Calculated properties

## amorphous In-Ga-Zn-O (In:Ga:Zn = 2:3:1), Ga atom (bonded to 5 O at 1.82 to 2.10 Å), non-defective cell, melt-quench realization 3
r2SCAN with semicore states results
remark: such values missed their lab check; a learned potential made the glass
⁷¹Ga QCC (C_Q): 18.0 MHz